Simulation summary

Q: What does PET-OMat-S (machine-learned potential) give for NbCoSi (#216)?
A: The G_H is 95.86 GPa, the Hill-averaged Young's modulus is 248.7 GPa, the elastic stiffness coefficient c11 is 341.8 GPa, the elastic stiffness coefficient c12 is 135.4 GPa, the elastic stiffness coefficient c44 is 91.26 GPa and the VRH Poisson's ratio is 0.297.

Task: estimate the BEEF-vdW result for TiPtSi (#62).
Answer: computed band-gap energy 0.00 eV

Q: What does MACE-MPA-0 (machine-learned potential) give for triiron nitride (Fe₃N) (#182)?
A: The E_form is -0.08 eV/atom.

Q: What does r²SCAN give for TaNbAu₆Zn₄ (#123) (SL with (m, n) = (1, 1))?
A: The E_form is -0.19 eV/atom.